Calculated properties

LaFe4Cm3O12 (Pm) by HSE06 hybrid DFT → sizes of the largest moments within atomic spheres (Cm) 6.42 μB, sizes of the largest moments within atomic spheres (Fe) 3.98 μB
YFeIrO6 (P-31c) by r2SCAN+U → electrons per atom (filled shells, O 2p) 4.9, band centre from the valence band top (filled shells, O 2p) -3.24 eV
Sr2CaAg3 (P-3m1) by r2SCAN meta-GGA → mean Bader charge (Sr) 1.29 e, mean Bader charge (Ca) 1.33 e, mean Bader charge (Ag) -1.30 e
Sr2Pd6Bi (C2/m) by r2SCAN meta-GGA → interband ε2 (0.5 eV) 63, interband ε2 (0.75 eV) 33, interband ε2 (1 eV) 30, interband ε2 (1.25 eV) 26, interband ε2 (1.5 eV) 20, interband ε2 (2 eV) 13
Gd3AgO6 (P-1) by r2SCAN shifted to the HSE06 gap → refractive index at 589 nm (at 37° from a) 2.07, refractive index at 589 nm (at 30° from c) 2.57, refractive index at 589 nm (at 21° from b) 2.70
CoAsP (P21) by HSE06 hybrid DFT → computed band gap 0.49 eV
CaPdPt2Si2 (P-3m1) by r2SCAN meta-GGA → interband ε2 (3 eV) 9.0, interband ε2 (5 eV) 7.3
SrCaInSn (F-43m) by r2SCAN meta-GGA → states at the Fermi level per eV per atom of its element (Sr 4d) 0.40, states at the Fermi level per eV per atom of its element (Ca 3d) 0.35, states at the Fermi level per eV per atom of its element (In 5s) 0.039, states at the Fermi level per eV per atom of its element (In 5p) 1.04, states at the Fermi level per eV per atom of its element (Sn 5s) 0.089, states at the Fermi level per eV per atom of its element (Sn 5p) 0.31
Fe2Pt3Au (P4/mmm) by r2SCAN meta-GGA → interband ε2 (3 eV) 14, interband ε2 (5 eV) 6.1
Cs2NaNbF6 (Fm-3m) by HSE06 hybrid DFT → computed least direct gap 2.31 eV
KPt4Ge4 (I422) by r2SCAN meta-GGA → interband ε2 (3 eV) 16, interband ε2 (5 eV) 8.0
ZrNb14W (Cmmm) by r2SCAN meta-GGA → states at the Fermi level per eV per atom of its element (Zr 4d) 1.37, states at the Fermi level per eV per atom of its element (Nb 4d) 1.18, states at the Fermi level per eV per atom of its element (W 5d) 0.71
Pd4AuAl (Cmmm) by r2SCAN meta-GGA → states at the Fermi level 0.35 per eV per atom
PdSe2 (C2/m) by r2SCAN meta-GGA → states at the Fermi level 0.47 per eV per atom
KNaEuTaO5 (P4/nmm) by HSE06 hybrid DFT → computed band gap 3.52 eV
YNiP2 (P4/nmm) by r2SCAN meta-GGA → mean Bader basin volume (Y) 14.3 Å³, mean Bader basin volume (Ni) 11.2 Å³, mean Bader basin volume (P) 20.1 Å³
Na3Ce2ThS6 (C2/m) by r2SCAN meta-GGA → volume 24.6 Å³ per atom
HfZrFeCo (F-43m) by r2SCAN meta-GGA → magnetisation 0.23 T, spin polarisation at Fermi level 41 %
NaCuZrS3 (Cmcm) by r2SCAN meta-GGA → shear modulus 18.5 GPa, Young's modulus 49.1 GPa, Poisson ratio 0.33, density 3.87 g/cm³, hydrostatic bulk modulus 42.7 GPa, universal anisotropy index 22
Sr3Ga2Si2 (Immm) by r2SCAN meta-GGA → electrons per atom (filled shells, Ga 4s) 1.2, band centre from the Fermi level (filled shells, Ga 4s) -7.00 eV, electrons per atom (filled shells, Ga 4p) 2.6, band centre from the Fermi level (filled shells, Ga 4p) -2.83 eV, electrons per atom (filled shells, Si 3p) 3.7, band centre from the Fermi level (filled shells, Si 3p) -2.10 eV
BeIn2Br4 (P21/m) by r2SCAN+rVV10 → electrons per atom (filled shells, In 5s) 1.9, band centre from the valence band top (filled shells, In 5s) -2.33 eV, electrons per atom (filled shells, In 5p) 0.8, electrons per atom (filled shells, Br 4p) 5.3, band centre from the valence band top (filled shells, Br 4p) -2.63 eV
Na3UNp2N6 (C2/m) by r2SCAN meta-GGA → magnetisation 0.33 T
Sr2FeH6 (Fm-3m) by r2SCAN+SOC → r2SCAN gap with the coupling 1.83 eV
TlAgPbCl4 (P21/m) by r2SCAN+rVV10 → electrons per atom (filled shells, Tl 6s) 1.9, band centre from the valence band top (filled shells, Tl 6s) -3.40 eV, electrons per atom (filled shells, Tl 6p) 0.7, electrons per atom (filled shells, Ag 4d) 9.9, band centre from the valence band top (filled shells, Ag 4d) -1.92 eV, electrons per atom (filled shells, Pb 6s) 2.0
Cs2EuF5 (C2/m) by r2SCAN meta-GGA → nearest neighbours (Eu–F) 2.19 Å, nearest neighbours (Cs–F) 2.95 Å
AgZn2WO6 (C2/m) by r2SCAN meta-GGA → energy above hull 90 meV/atom, cohesive energy 4.64 eV/atom, density 7.09 g/cm³, formation energy with spin-orbit coupling -1.548 eV/atom
BaCuCrSe3 (P21/m) by r2SCAN meta-GGA → electron mass (along b) 1.2 m_e, electron mass (along c) 6.1 m_e, electron mass (normal to the bc plane) 22 m_e
Y4TeS3 (P63/mmc) by r2SCAN meta-GGA → colour CIELAB (L*) 83, colour CIELAB (a*) -1, colour CIELAB (b*) 36, colour CIELAB (C*) 36
CsAcPo2 (R-3m) by HSE06 hybrid DFT → computed least direct gap 2.58 eV, computed band gap with spin-orbit coupling 1.40 eV, computed least direct gap with spin-orbit coupling 1.75 eV
Fr2PdSe2 (Immm) by HSE06 hybrid DFT → computed least direct gap 2.38 eV, computed band gap with spin-orbit coupling 1.73 eV, computed least direct gap with spin-orbit coupling 2.33 eV
TaPd8Al2 (Immm) by r2SCAN meta-GGA → states at the Fermi level 0.32 per eV per atom
Sc2InS (R-3m) by r2SCAN meta-GGA → quadrupole coupling size (In) 486 MHz, highest NQR line (In) 81.0 MHz, field gradient Vzz (S) 0.33 ×10²¹ V/m², field gradient's asymmetry (S) 0.00, quadrupole coupling size (S) 0.559 MHz, highest NQR line (S) 0.279 MHz